Calculated properties

* hexagonal Gd2O3(0001) slab, film thickness 11.7 Å: LDA+U (remark: doubtful: it includes the strain energy of another functional's geometry) E_surf 1.08 J m-2
* FeNbO2Se2 in P2/m: rev-vdW-DF2 density of states within about 0.2 eV of the Fermi energy 0.571 states/eV per atom, DOS spin polarization near EF -33.52 %, maximum local spin moment 2.856 μB
* hexagonal close-packed Pd: PW91 (remark: doubtful) mean carrier speed at the Fermi energy 2.299 10⁵ m/s
* GeSi5(0 1 0) slab in Imm2, No. 44, hydrogen-terminated film, 11.7 Å thick: LDA (remark: doubtful: it includes the strain energy of another functional's geometry) excess energy per unit surface area vs. the bulk and free H2 molecules 0.046 J m-2
* w-BN in P63mc, No. 186: HSE06@PBE calculated Eg 6.58 eV; vs lab value: BN (hexagonal, P63/mmc): band gap 6.4 eV (approximate)
* Fe2Ni3(0 0 1) slab in Immm, No. 71, film thickness 6.3 Å: PBE density of states within about 0.2 eV of the Fermi energy 1.125 states/eV per atom, DOS spin polarization near EF -74.24 %, maximum local spin moment 2.790 μB
* SnO, In substituting for Sn in a sheet, 12.5% In: r2SCAN work function 4.90 eV
* MgSiAs2 in R-3m, No. 166, neutral vacancy on the Mg sublattice, periodic cell with 52 atoms: PBEsol average nearest-neighbor outward relaxation at the defect site 0.041 Å, maximum atomic displacement in the host lattice 0.093 Å
* Ge4SiC in P3m1, No. 156, Ga incorporated on the Ge sublattice (site 4 of 4), substituted fraction x = 1/16: PBE substitution energy E_sub 0.17 eV
* SnGe2SeTe2(11-20) slab in P3m1, No. 156, film thickness 6.2 Å: LDA E_surf 0.53 J m-2
* Ta3NbP4 in C2: PBE G_Hill 121.1 GPa, Hill Young's modulus EH 302.6 GPa, maximum zone-centre vibrational frequency of the computational cell 404.8 cm⁻¹, mixing energy relative to NbP and TaP in the I41md structure -1.259 meV per atom, Poisson's ratio (Voigt–Reuss–Hill average) 0.249, polycrystalline longitudinal sound velocity 6.045 km s⁻¹
* zinc-blende GaAs in F-43m, (110) surface, 8.1 Å film: LDA calculated smallest valence-to-conduction band gap at the same k-point 1.006 eV; vs lab value: bulk GaAs (sphalerite, F-43m): band gap 1.42 eV (298 K)
* AlGa3Sb4 in P-43m, No. 215: PBE+D3 E_f -0.17 eV per atom
* InGa2Sb3 in Imm2, (100) surface, 4.4 Å film: PBE (remark: doubtful: it includes the strain energy of another functional's geometry) E_surf 0.35 J m-2
* W3S4Se2 in P3m1, No. 156, Cl incorporated on the S sublattice (site 2 of 4), substituted fraction x = 1/16: PBE calculated max. energy gap near EF 0.559 eV, calculated E_gap (HOMO-LUMO) 0.000 eV
* Ti4TaNb2Al9 in Pmmm, No. 47, neutral Al-on-Ti antisite defect (site 2 of 4), periodic cell with 32 atoms: LDA average nearest-neighbor outward relaxation at the defect site -0.009 Å, maximum atomic displacement in the host lattice 0.092 Å
* Cu3Sn(10-10) slab in P63/mmc, No. 194, film thickness 9.7 Å: SevenNet-0 (machine-learned potential) E_surf 0.70 J m-2
* WMoN2(1 0 0) slab in Imm2, No. 44, film thickness 5.7 Å: r2SCAN+rVV10 (remark: doubtful) density of states within about 0.2 eV of the Fermi energy 0.274 states/eV per atom
* Ba2Sn(0 1 0) slab in Pnma, No. 62, film thickness 8.5 Å: LDA work function 1.74 eV
* CoPtSi2 in Pmc21, No. 26: r2SCAN density of states within about 0.4 eV of the Fermi energy 0.224 states/eV per atom
* diamond cubic Si: LDA maximum zone-centre vibrational frequency of the computational cell 521.1 cm⁻¹
* TaWMo in P3m1, No. 156: PBE mean atomic volume 16.6 Å3/atom
* ScAlO3(11-20) slab in R3c, No. 161, film thickness 7.5 Å: PBE ionization energy 6.43 eV
* RbLuOS in R3m, No. 160, I incorporated on the S sublattice, substituted fraction x = 1/7: PBE (remark: doubtful) unit-cell edge length c 22.24 Å, change in cell volume per atom 4.210 %